PBE run on Th2S3-type Ti2O3(100), 7.9 Å thick film finished: surface energy γ = 0.70 J/m^2
MEAM (force field) run on MoPt2 (space group Immm), (001) surface, 16.7 Å film finished: surface energy γ = 2.65 J/m^2
r²SCAN run on Ta2NbIr(110) (space group Fm-3m, #225), 6.8 Å thick film finished: surface energy γ = 2.76 J/m^2
BLYP run on rock-salt TiN (space group Fm-3m), (110) surface, 7.5 Å film (remark: doubtful: it includes the strain energy of another functional's geometry) finished: surface energy γ = 2.30 J/m^2
SevenNet-0 (machine-learned potential) run on NbRu2Ti (space group Fm-3m), (110) surface, 4.4 Å film finished: surface energy γ = 1.15 J/m^2
PBE run on CoFe(010) (space group Cmmm, #65), 8.0 Å thick film (remark: doubtful: it includes the strain energy of another functional's geometry) finished: surface energy γ = 2.89 J/m^2
PBEsol run on PdNiGe2(100) (space group Pmn2_1, #31), 3.5 Å thick film finished: surface energy γ = 1.31 J/m^2
PET-MAD-S 1.6 (machine-learned potential) run on Ga2S3(110) (space group Imm2, #44), 13.7 Å thick film finished: surface energy γ = 0.47 J/m^2
LDA run on Sc2ZnAl(110) (space group Fm-3m, #225), 9.4 Å thick film (remark: doubtful: it includes the strain energy of another functional's geometry) finished: surface energy γ = 1.57 J/m^2
WC run on TiO2-II (space group Pbcn), (100) surface, 11.3 Å film (remark: doubtful: it includes the strain energy of another functional's geometry) finished: surface energy γ = 1.31 J/m^2 [experiment: TiO2 (rutile, P42/mnm): mean surface energy 2.2 J/m² (anhydrous surface)]
LDA run on HfSnO4(010) (space group Cmmm, #65), 6.8 Å thick film (remark: doubtful: it includes the strain energy of another functional's geometry) finished: surface energy γ = 1.27 J/m^2
revPBE run on Mg2CdO3(100) (space group C2/m, #12), 19.8 Å thick film (remark: doubtful: it includes the strain energy of another functional's geometry) finished: surface energy γ = 0.43 J/m^2
PBEsol run on FeB-type YNi(001) (space group Pnma, #62), 5.4 Å thick film finished: surface energy γ = 1.36 J/m^2
PBE run on Al2PAs (space group R3m), (11-20) surface, 6.0 Å film finished: surface energy γ = 0.83 J/m^2
r²SCAN run on MgSiP2(010) (space group Pna2_1, #33), 12.1 Å thick film (remark: doubtful: it includes the strain energy of another functional's geometry) finished: surface energy γ = 0.78 J/m^2
PBEsol run on CdMnTe2(11-20) (space group P3m1, #156), 6.8 Å thick film (remark: not the ground state) finished: surface energy γ = 0.32 J/m^2